DFT results

| formula | symmetry | case | method | remark | result |
|---|---|---|---|---|---|
| InGaZnO4 (indium gallium zinc oxide) | P2/m, no. 10 | rhodium replacing gallium, no cation disorder, lowest-energy defect geometry at each charge | DD-r²SCAN | the supercell may bias an open shell's anisotropy; not checked against measurements | change in formation energy per unit tensile biaxial strain in the (001) plane for charge state +1 with the Fermi level at the valence band maximum -2 meV/%; dE^f/dε under [100] uniaxial tension, charge state +1, E_F = E_V 27 meV/% |
| beta-Si3N4 | P63/m | Cd on Si's site, in its lowest form at each charge | DFT-r2SCAN | the supercell may bias an open shell's anisotropy; not checked against measurements | change in formation energy per unit tensile biaxial strain in the (001) plane for charge state -1 with the Fermi level at the valence band maximum -394 meV/%; dE_f/dε for uniaxial stress ∥ [100] (ε > 0 in tension, q = -1, E_F = E_VBM, min. over orientations) -166 meV/%; strain coefficient of the formation energy (tension positive) for uniaxial loading along [100] with free lateral relaxation, most positive over orientations, charge -1, Fermi level at E_V -36 meV/% |
| monoclinic hafnium dioxide | P21/c, no. 14 | vacancy–fluorine defect pair (V_O–F_O), ground-state configuration in each charge state | DFT-HSE06 | the supercell may bias an open shell's anisotropy; not checked against measurements | strain derivative of the formation energy in charge state 0 under tensile biaxial strain in the (001) plane -17 meV/%; strain coefficient of the formation energy for uniaxial stress along [100], tension positive, charge state q = 0 -4 meV/% |
| MgO | Fm-3m | Zr on Mg's site, in its lowest form at each charge | DD-r²SCAN | the supercell may bias an open shell's anisotropy; not checked against measurements | biaxial strain coefficient of the defect formation energy ((001) plane, tensile positive), lowest value over all orientations, charge state 0 -185 meV/%; maximum dE_f/dε over defect orientations for biaxial tensile strain in the (001) plane, charge state 0 -137 meV/%; rate of change of the formation energy with uniaxial-stress tensile strain along [110], q = 0, lowest value over orientations -87 meV/%; dE_f/dε for uniaxial stress ∥ [110] (ε > 0 in tension, q = 0, max. over orientations) -64 meV/% |
| alpha-quartz GeO2 | P3121 | vacancy of Ge next to a vacancy of O, in its lowest form at each charge | DD-r²SCAN | the supercell may bias an open shell's anisotropy; not checked against measurements | change in formation energy per unit tensile biaxial strain in the (001) plane for charge state +1 with the Fermi level at the valence band maximum 110 meV/%; dE_f/dε for uniaxial stress ∥ [100] (ε > 0 in tension, q = +1, E_F = E_VBM, min. over orientations) -48 meV/%; strain coefficient of the formation energy (tension positive) for uniaxial loading along [100] with free lateral relaxation, most positive over orientations, charge +1, Fermi level at E_V 153 meV/% |
| monoclinic zirconium oxide | P21/c, no. 14 | cobalt replacing zirconium, ground-state configuration in each charge state | DFT-r2SCAN | the supercell may bias an open shell's anisotropy; a doubtful electronic state; not checked against measurements | strain derivative of the formation energy in charge state 0 under tensile biaxial strain in the (001) plane 107 meV/%; strain coefficient of the formation energy for uniaxial stress along [100], tension positive, charge state q = 0 25 meV/% |
| α-aluminium oxide | R-3c, no. 167 | carbon replacing oxygen, ground-state configuration in each charge state | DD-r²SCAN | the supercell may bias an open shell's anisotropy; not checked against measurements | change in formation energy per unit tensile biaxial strain in the (001) plane for charge state -1 with the Fermi level at the valence band maximum -273 meV/%; dE_f/dε for uniaxial stress ∥ [100] (ε > 0 in tension, q = -1, E_F = E_VBM, min. over orientations) -115 meV/%; strain coefficient of the formation energy (tension positive) for uniaxial loading along [100] with free lateral relaxation, most positive over orientations, charge -1, Fermi level at E_V -87 meV/% |
| α-quartz silicon(IV) oxide | P3221, no. 154 | osmium replacing silicon, ground-state configuration in each charge state | DFT-HSE06 | the supercell may bias an open shell's anisotropy; not checked against measurements | change in formation energy per unit tensile biaxial strain in the (001) plane for charge state -1 with the Fermi level at the valence band maximum 9 meV/%; dE_f/dε for uniaxial stress ∥ [100] (ε > 0 in tension, q = -1, E_F = E_VBM, min. over orientations) -66 meV/%; strain coefficient of the formation energy (tension positive) for uniaxial loading along [100] with free lateral relaxation, most positive over orientations, charge -1, Fermi level at E_V 41 meV/% |
| Si2N2O (disilicon dinitride oxide) | Cmc21, no. 36 | silicon–nitrogen divacancy (V_Si–V_N), ground-state configuration in each charge state | DFT-HSE06 | the supercell may bias an open shell's anisotropy; not checked against measurements | change in formation energy per unit tensile biaxial strain in the (001) plane for charge state +1 with the Fermi level at the valence band maximum -8 meV/%; dE^f/dε under [100] uniaxial tension, charge state +1, E_F = E_V 0 meV/% |
| cassiterite (tin(IV) oxide) | - | silicon replacing tin, ground-state configuration in each charge state | DFT-HSE06 | the supercell may bias an open shell's anisotropy; not checked against measurements | change in formation energy per unit tensile biaxial strain in the (001) plane for charge state +1 with the Fermi level at the valence band maximum 125 meV/%; dE^f/dε under [100] uniaxial tension, charge state +1, E_F = E_V 26 meV/% |
| bixbyite indium sesquioxide | - | manganese replacing indium, ground-state configuration in each charge state | DFT-r2SCAN | the supercell may bias an open shell's anisotropy; not checked against measurements | change in formation energy per unit tensile biaxial strain in the (001) plane for charge state +1 with the Fermi level at the valence band maximum 111 meV/%; dE_f/dε for uniaxial stress ∥ [110] (ε > 0 in tension, q = +1, E_F = E_VBM, min. over orientations) 24 meV/%; strain coefficient of the formation energy (tension positive) for uniaxial loading along [110] with free lateral relaxation, most positive over orientations, charge +1, Fermi level at E_V 52 meV/% |
| hexagonal La2O3 | P-3m1 | vacancy of O next to interstitial H, in its lowest form at each charge | DD-r²SCAN | the spin is unsure; the supercell may bias an open shell's anisotropy; not checked against measurements | change in formation energy per unit tensile biaxial strain in the (001) plane for charge state -2 with the Fermi level at the valence band maximum -121 meV/%; dE^f/dε under [100] uniaxial tension, charge state -2, E_F = E_V -23 meV/% |
| cubic calcium difluoride | - | vacancy on the calcium sublattice, ground-state configuration in each charge state | DFT-r2SCAN | the supercell may bias an open shell's anisotropy; not checked against measurements | lowest (most negative or least positive) strain derivative of the formation energy among defect orientations, (001) biaxial tension, charge state -1, Fermi level at the valence band maximum -130 meV/%; maximum dE_f/dε over defect orientations for biaxial tensile strain in the (001) plane, q = -1, E_F at the VBM -49 meV/%; dE_f/dε for uniaxial stress ∥ [110] (ε > 0 in tension, q = -1, E_F = E_VBM, min. over orientations) -37 meV/%; strain coefficient of the formation energy (tension positive) for uniaxial loading along [110] with free lateral relaxation, most positive over orientations, charge -1, Fermi level at E_V -12 meV/% |
| cubic yttrium(III) oxide | - | oxygen–oxygen defect pair (O_i–O_i), ground-state configuration in each charge state | DFT-r2SCAN | the pair may not be bound; the supercell may bias an open shell's anisotropy; not checked against measurements | lowest (most negative or least positive) strain derivative of the formation energy among defect orientations, (001) biaxial tension, charge state +2, Fermi level at the valence band maximum -209 meV/%; maximum dE_f/dε over defect orientations for biaxial tensile strain in the (001) plane, q = +2, E_F at the VBM -133 meV/%; dE_f/dε for uniaxial stress ∥ [110] (ε > 0 in tension, q = +2, E_F = E_VBM, min. over orientations) -147 meV/%; strain coefficient of the formation energy (tension positive) for uniaxial loading along [110] with free lateral relaxation, most positive over orientations, charge +2, Fermi level at E_V -11 meV/% |
| hafnon (hafnium(IV) silicate) | - | germanium replacing hafnium, ground-state configuration in each charge state | DFT-HSE06 | the supercell may bias an open shell's anisotropy; not checked against measurements | change in formation energy per unit tensile biaxial strain in the (001) plane for charge state +1 with the Fermi level at the valence band maximum 297 meV/%; dE_f/dε for uniaxial stress ∥ [100] (ε > 0 in tension, q = +1, E_F = E_VBM, min. over orientations) 120 meV/%; strain coefficient of the formation energy (tension positive) for uniaxial loading along [100] with free lateral relaxation, most positive over orientations, charge +1, Fermi level at E_V 163 meV/% |